AgS2Tm (Pnma, No. 62) was studied in r2SCAN meta-GGA (remark: 4f moments left out), where its magnetization M equals 0.00 μ_B/atom.
Within r2SCAN meta-GGA, Pd6SnY (Fm-3m, No. 225) is found to have a ⟨γ⟩_Wulff of 1.42 J/m², a percentage of total facet area from the dominant form in the equilibrium morphology of 58 %, a flatness of the Wulff construction of 1, an elongation of the crystal's equilibrium form of 1, a sphericity of the equilibrium crystal shape of 0.95 and a 5 nm particle formation energy of -0.494 eV per atom.
GeNi2 (P21/m, No. 11) was studied in r2SCAN meta-GGA, where its cell volume per atom equals 12.0 A^3/atom.
LaN3Sr(100) (Cmcm, No. 63) was studied in r2SCAN meta-GGA, where its surface formation energy equals 0.39 J/m².